formula & system & method & remark & result \\
\hline
monoclinic HfO$_{2}$(-111) fluorinated to 18.3 F atoms/nm² & surface Hf atom (bonded to 3 O and 4 F, and to O of the adsorbate; 2.2 Å below the adsorbate-free surface's top heavy atom) beside intact adsorbed Mo(CO)6, coverage 0.76 per nm² & PBEsol ΔSCF on r2SCAN+rVV10 geometries & its lab check passed, but had no case like this; the surface is metastable, as it has a lower form; a bond of the surface opens; less sure, as electrons probably drifted into a level that the hole pulls down; less sure for a transition metal in a compound & ΔE$_{B}$(Hf 4f7/2) relative to the substrate line 0.92 eV \\
clean (100) surface of silicon with p(2×2) ordering of buckled dimers & Hf atom (in Cl3Hf; bonded to 3 Cl, and to 2 Si of the surface) of the adsorbed product of the step HfCl4 → HfCl3* + Cl*, coverage 0.85 per nm² & HSE06 ΔSCF on r2SCAN+rVV10 geometries & not checked against measurements; the product may have lower forms; less sure, as electrons probably drifted into a level that the hole pulls down; less sure for a transition metal in a compound & Hf 4f7/2 XPS peak shift in binding energy, referenced to Hf with 4 bonded Cl neighbours in HfCl$_{4}$ vapour -2.91 eV \\
amorphous SiO$_{2}$ surface at a coverage of 4.1 OH per nm² & Hf atom (in ClHf; bonded to Cl, and to 3 O of the surface) of the adsorbed product of the step O-H* + (O)2HfCl2* → (O)3HfCl* + HCl (earlier: HfCl4 binds at O-H and loses Cl as HCl, then the grafted group loses Cl as HCl to another O-H), coverage 0.69 per nm² & r2SCAN ΔSCF on r2SCAN+rVV10 geometries & not checked against measurements; one small patch, and a learned potential made the glass; the surface is metastable, as it has a lower form; the product may have lower forms; less sure for a transition metal in a compound & Hf 4f7/2 XPS peak shift in binding energy, referenced to Hf with 4 bonded Cl neighbours in HfCl$_{4}$ vapour -1.03 eV; Hf 4f7/2 BE shift, initial-state part (reference: Hf bonded to 4 Cl in gas-phase HfCl$_{4}$) -0.69 eV; screening term in ΔE$_{B}$(Hf 4f7/2) relative to Hf bound to 4 Cl in HfCl$_{4}$(g) -0.34 eV \\
β-Si3N4(0001) with 6.0 NH2 and 6.0 NH per nm² & Hf atom (in C9H24HfN3; bonded to 3 N, and to 2 N of the surface) of the adsorbed product of the step N-H* + Hf(NEtMe)4 → N-Hf(NEtMe)3* + HNEtMe, coverage 0.67 per nm² & r2SCAN ΔSCF on r2SCAN+rVV10 geometries & not checked against measurements; the product may have lower forms; less sure for a transition metal in a compound & Hf 4f7/2 binding energy minus that of Hf coordinated to 4 N in gas-phase TEMAHf -0.88 eV; initial-state part of the Hf 4f7/2 shift (relative to Hf bonded to 4 N in gaseous Hf(NEtMe)4) -0.05 eV; final-state (screening) part of the Hf 4f7/2 shift (relative to Hf bonded to 4 N in gaseous Hf(NEtMe)4) -0.83 eV \\